Computed values

crystal, case, theory, remark, activation barrier (from the adsorbed state) [eV], transition-state energy (relative to the separated reactants) [eV]
product state of O-H* + Ru(EtCp)(dmpd) → O-Ru(EtCp)* + Hdmpd on a-HfO2 at 6.7 OH nm⁻², "reaction Ru(EtCp)* + H2 → RuH* + EtCpH, 1.19 nm² cell", ωB97M-V//r²SCAN+rVV10, "not checked against measurements; from a constrained structure, not a true saddle; one patch of a glass that a learned potential made; the reference surface relaxed to a lower form", 0.87, 0.65
TiN(111) capped with a complete F layer in place of the next N layer, "reaction F* + Hf(NEtMe)4 → NEtMe* + HfF(NEtMe)3 (Hf(NEtMe)4 = tetrakis(ethylmethylamido)hafnium), 0.93 nm² cell", RPBE//r²SCAN+rVV10, r2SCAN+rVV10 missed its lab check on barriers; a higher saddle may lie on the way; a structure isn't fully relaxed; crowded by its periodic images, 3.30, 3.93
"amorphous SiO2 with 4.1 OH per nm², carrying the product of O-H* + MoCp2H2 → O-MoH(C5H5)2* + H2", "reaction MoH(C5H5)2* + H2 → MoH2(C5H5)2* + H* (with that H on an atom that held the fragment, and then MoC10H12 leaves to the gas), 1.45 nm² cell", ωB97M-V//r²SCAN+rVV10, "not checked against measurements; an approximate top, which may be no true saddle; one patch of a glass that a learned potential made; the precursor's own reaction is doubtful; the slab has a lower form", 1.26, 1.12